Computed values

Crystal & Symmetry & Case & Theory & Remark & Log10 of the diffusivity in m²/s (100 °C) & Log10 of the diffusivity in m²/s (400 °C) & Log10 of the diffusivity in m²/s (800 °C) & Activation energy of diffusion (Arrhenius slope at 400 °C) [eV] & Log10 of the diffusion prefactor D0 in m²/s (400 °C) \\
\hline
IrO$_{2}$ (iridium oxide) & P4$_{2}$/mnm, no. 136 & Cl diffusing interstitially, at rest Cl takes a site of O and pushes that atom out, in the fastest direction, along [001] & RPBE + harmonic transition-state theory on rescaled r²SCAN geometries and vibrations & not checked against measurements; one saddle of the network is mostly a move of host atoms, with an assumed prefactor; an unconverged hop may be higher; a lower path may have been missed; most of the impurity would be trapped at vacancies, so a measured diffusivity would be lower; reaching this path from the most stable site may cost more & -17.0 & -12.8 & -10.8 & 0.69 & -7.6 \\
Re & P6$_{3}$/mmc, no. 194 & N diffusing interstitially, in the fastest direction, along [001] & PBEsol + harmonic transition-state theory on rescaled r²SCAN geometries and vibrations & the same calculation in r2SCAN missed its lab check on diffusivities & -33.2 & -20.8 & -15.0 & 2.08 & -5.3 \\